DFT results

HSE06 predicts that Y₄BSeS₂ [Imma, no. 74] (Imma order with 62% unlike pairs) has a calculated Eg of 0.00 eV.
r2SCAN gives Sc₃AuO₆ [P1̄, no. 2] a calculated minimum direct energy gap of 2.379 eV.
SevenNet-l3i5 (machine-learned potential) gives AgBi₂F₈ [C2/m, no. 12] an average volume per atom of 14.1 Å³ per atom.
PET-OMat-S (machine-learned potential) gives WCrOs [Imma, no. 74] an average volume per atom of 14.3 Å³ per atom.